Hf3Mn2Ga6 [Pmmn] was studied in r2SCAN+DMFT at 600 K with a fixed double counting, paramagnetic, with an assumed rate for phonons, where its dc resistivity ρ at T = 600 K (DMFT) equals 178 μΩ·cm and its DFT+DMFT thermopower S(600 K) equals 0.8 uV/K.
Mg2ZnS3 [Cc] was studied in Kwant, on bands from HSE06 with spin-orbit coupling, where its reverse tunneling current at VR = 0.3 V equals -4.75 log₁₀ of A/cm².